DFT results

CuGd, (110)-oriented film, about 12 Å thick, with Ag for the outermost Cu by GGA-PBEsol -> total magnetic moment per atom 3.6 Bohr magnetons per atom